Computed values

gaseous InEt2(hmds), name: (bis(trimethylsilyl)amido)diethylindium (INCA-1) | ωB97M-V without VV10//ωB97X-D3(BJ) (remark: not checked against measurements) | mean static electronic polarizability 31.5 Å³
decomposition of adsorbed Hf(NH2)Cl4 to adsorbed HfCl4 and adsorbed NH2 on Hf/N-terminated HfN(100) | rev-vdW-DF2 (remark: this method missed its lab check; the program warned about an electronic state) | activation barrier from the adsorbed reactant 1.08 eV
amorphous Si36O75H6 cell representing SiO2 with one OH per six silicon atoms, one N2 molecule, most stable site in a single supercell, center 3.21 Å from the nearest unperturbed host atom, shortest guest–host distance d(N–O) = 3.01 Å | rev-vdW-DF2 on r²SCAN+rVV10 geometries (remark: not checked against measurements; the glass is a bond-switching model) | solution energy (from the free gas, negative if bound) -0.28 eV
the gas-phase dissociative electron attachment e⁻ + CFCl2I → CFClI⁻ + Cl | B2GP-PLYP-D3(BJ)//ωB97X-D3(BJ) (remark: not checked against measurements) | thermochemical threshold energy at 0 K 0.84 eV
the gas-phase dissociative electron attachment e⁻ + HfCl(OH)3 → HfCl(OH)2 + OH⁻ | r²SCAN-D4//ωB97X-D3(BJ) (remark: not checked against measurements) | thermochemical threshold energy at 0 K 3.95 eV
cleavage of adsorbed CHCHCCHCH into adsorbed CHCHCCHC and one H adatom on the Si-terminated (021) face of TiSi2 in the C49 structure (lattice constants ordered a < c < b) | RPBE//rev-vdW-DF2 | activation barrier from the adsorbed reactant 0.81 eV
Σ27 (115)[1-10] symmetric tilt grain boundary in bcc W | RPBE (remark: the same calculation in r2SCAN missed its lab check) | grain boundary energy 2.585 J/m²
an adatom of Pd on free-standing monolayer 1T-SnS2 | dielectric-dependent range-separated hybrid r²SCAN | most stable charge with Fermi level in mid gap 0.00 e | highest stable charge 2 e | lowest stable charge 0.00 e
Li3Zn2Sn4 (P63/mmc), r2SCAN structure | DFT-HSE06 | mean Fermi velocity 7.34 ×10⁵ m/s
Al6Re (Cmcm), Al-site vacancy (V_Al), Al site, Wyckoff 8e | DFT-r2SCAN | relaxation volume (224-site supercell) -2.4 Å³ | distance from the vacant site to the nearest Al atom 2.50 Å
gaseous Co(O2CH), name: (formato)cobalt | binary-encounter-Bethe (BEB) theory on Hartree-Fock orbitals with an ωB97M-V threshold (remark: not checked against measurements; Hartree-Fock's electronic state may differ from DFT's) | total electron-impact ionization cross section at 8 eV 0.0186 Å² | total electron-impact ionization cross section at 10 eV 0.365 Å² | total electron-impact ionization cross section at 12 eV 0.673 Å² | total electron-impact ionization cross section at 15 eV 1.25 Å² | total electron-impact ionization cross section at 20 eV 2.42 Å² | total electron-impact ionization cross section at 30 eV 4.45 Å²
the reaction C2H2* → 2 CH* on Ni/Si-terminated NiSi(010) (axes b < a < c) | r²SCAN+rVV10//rev-vdW-DF2 (remark: the same calculation in rev-vdW-DF2 missed its lab check; the barrier may be too low, as DFT didn't follow the whole path) | activation barrier from the adsorbed reactant 1.21 eV | energy of the transition state relative to the gas-phase reactant -1.90 eV
clean Mo(110) vs. a-Si3N4, σ(NH2) = 4.3 nm⁻², σ(NH) = 4.3 nm⁻², initial uptake of Mo(CO)6 after the inhibitor pivalic acid (100 Pa; a full layer wherever it stays), precursor gas at 10 Pa | transition-state theory on r²SCAN+rVV10 (no better than guessing on published processes) (remark: this method missed its lab check on sticking probabilities; first steps on ideal surfaces, not a film's selectivity; one patch of a glass that a learned potential made; the slab has a lower form; this approach missed its lab check on selectivity; uptake on Mo(110) is rough; uptake on Si3N4 is rough) | log10 of the uptake rate on Mo(110) over that on Si3N4 (250 °C) -2.9 | log10 of the uptake rate on Mo(110) over that on Si3N4 (350 °C) -2.0
La in place of Zr in the a-ZrO2 stack between TiN(001) electrodes, with an added 5.2 O/nm², site in the amorphous ZrO2 film with 6 O bonds, 8.9 Å from the electrode's outermost plane at interface 1, 8.6×10¹³ cm⁻² | DFT-HSE06 (remark: one site in one model) | charge state at the electrode's Fermi level -1 e | number of Bader electrons that the electrode gains from the defect -0.37 | length of the La atom's shortest bond, to O 2.28 Å | Bader charge of the La atom 2.21 e
Ar–Hg pair (neutral atoms, isolated), positive sign corresponds to δ+ on Hg, lowest electronic state obtained | scalar-relativistic r²SCAN | dipole moment (2.2 Å apart) -2.53 D | dipole moment (2.4 Å apart) -1.89 D | dipole moment (2.6 Å apart) -1.36 D | dipole moment (2.8 Å apart) -0.94 D | dipole moment (3 Å apart) -0.63 D | dipole moment (3.25 Å apart) -0.37 D
gas-phase dissociative ionization e⁻ + Cu(NH2)(acac) → Cu(NH2) + acac⁺ (rearranged) + 2 e⁻, acac: acetylacetonato | ωB97M-V//ωB97X-D3(BJ) (remark: not checked against measurements) | thermochemical threshold energy at 0 K 11.47 eV